Computed values

Compound & Space group & Case & Theory & Result \\
\hline
AgSbO3 & Pmma & - & an optimally tuned hybrid (PBE-based) & tuned share of exact exchange at short range 40.7 %; spread of the Wannier function that it's tuned on 0.71 Å² \\
langasite-type TaAl₃Sr₃Si₂O₁₄ & - & - & HSE06 & electronic permittivity 2.94; lowest optical vibration at Γ 75 cm⁻¹; highest vibration at Γ, with the longitudinal shift 1058 cm⁻¹ \\
tetragonal In₇Cd₆Ag₄Li₃S₂₀ & I4̄ & neutral Ag vacancy & r2SCAN & change of the net moment by a vacancy 0.00 μB \\
Nb9Ir26Zn9 & C2/m & - & r2SCAN & shear modulus 158 GPa; Young's modulus 396 GPa \\